We ran transition-state theory on ωB97M-V//r2SCAN+rVV10 on the reaction O-H* + ZrCl4 → O-ZrCl3* + HCl at a full inhibitor layer of (dimethylamino)trimethylsilane (bound by SiMe3(NMe2) + H* → SiC3H9* + C2H7N; 2.8 per nm²), less one molecule per cell, on OH-terminated amorphous SiO2 (4.1 OH nm⁻²) (1.45 nm² cell, gas at 10 Pa) (remark: not checked against measurements; one patch of a glass that a learned potential made; the slab has a lower form; with estimated vibrations) and found that its log10 of the net rate per site in s⁻¹, ignoring competing reactions (150 °C) is 2.9, its log10 of the net rate per site in s⁻¹, ignoring competing reactions (250 °C) is 2.4 and its log10 of the net rate per site in s⁻¹, ignoring competing reactions (350 °C) is 2.0.